Calculations on the gas-phase ion-pair formation e⁻ + AlClBr2 → AlClBr⁺ + Br⁻ + e⁻ with r2SCAN-D4//ωB97X-D3(BJ) (remark: not checked against measurements) yield a thermochemical reaction threshold ΔE(0 K) of 8.64 eV. With PBE0-D3(BJ)//ωB97X-D3(BJ), we obtain for the gas-phase dissociative ionization e⁻ + Ir(iPr-amd)(CO) → Ir(iPr-amd) + CO⁺ + 2 e⁻ (iPr-amd: N,N'-diisopropylacetamidinato) (remark: not checked against measurements) a thermochemical reaction threshold ΔE(0 K) of 17.37 eV. Calculations on the gas-phase dissociative ionization e⁻ + HfMe3 → HfMe2 + CH3⁺ + 2 e⁻ with PBE0-D3(BJ)//ωB97X-D3(BJ) (remark: not checked against measurements; the spin-orbit correction may lower a closed shell slightly too much) yield a thermochemical reaction threshold ΔE(0 K) of 13.13 eV. Calculations on dissociative ionization of gaseous Bi(SH) by electron impact yielding Bi⁺ + SH + 2 e⁻ with r2SCAN-D4//ωB97X-D3(BJ) (remark: not checked against measurements; an atom's spin-orbit lowering may be too small) yield a thermochemical reaction threshold ΔE(0 K) of 9.79 eV. Calculations on the gas-phase ion-pair dissociation e⁻ + CHCl2I → CCl2I⁺ + H⁻ + e⁻ with r2SCAN-D4//ωB97X-D3(BJ) (remark: not checked against measurements) yield a thermochemical reaction threshold ΔE(0 K) of 10.77 eV. Calculations on the gas-phase DI channel e⁻ + AlFI → 2e⁻ + AlI⁺ + F with CCSD(T)//ωB97X-D3(BJ) (remark: not checked against measurements) yield a thermochemical reaction threshold ΔE(0 K) of 13.44 eV. With r2SCAN-D4//ωB97X-D3(BJ), we obtain for the gas-phase dissociative electron attachment e⁻ + TaCl3(OEt) → TaCl3⁻ + OEt (remark: not checked against measurements; a ground state's spin is unsure; a structure keeps a stray imaginary mode) a thermochemical reaction threshold ΔE(0 K) of 3.16 eV. Calculations on the gas-phase DEA reaction Ge(O)H2 + e⁻ → Ge(O)H⁻ + H with B2GP-PLYP-D3(BJ)//ωB97X-D3(BJ) (remark: not checked against measurements) yield a thermochemical reaction threshold ΔE(0 K) of 0.73 eV. Calculations on the gas-phase dissociative electron attachment e⁻ + AlH(NEtMe2) → AlH⁻ + NEtMe2 with PBE0-D3(BJ)//ωB97X-D3(BJ) (remark: not checked against measurements) yield a thermochemical reaction threshold ΔE(0 K) of 0.45 eV. Calculations on the gas-phase dissociative electron attachment e⁻ + CHFClBr → CHFBr + Cl⁻ with ωB97M-V//ωB97X-D3(BJ) (remark: not checked against measurements) yield a thermochemical reaction threshold ΔE(0 K) of -0.11 eV. With ωB97M-V//ωB97X-D3(BJ), we obtain for dissociative electron capture by gaseous CF3CF=CH2 to yield CF3CCH2 and F⁻ (parent molecule: 2,3,3,3-tetrafluoropropene) (remark: not checked against measurements) a thermochemical reaction threshold ΔE(0 K) of 2.00 eV. Calculations on the gas-phase ion-pair formation e⁻ + Zr(NEt2) → Zr⁻ + NEt2⁺ (rearranged) + e⁻ with CCSD(T)//ωB97X-D3(BJ) (remark: not checked against measurements; a ground state's spin is unsure; an atom's spin-orbit lowering may be too small) yield a thermochemical reaction threshold ΔE(0 K) of 8.41 eV.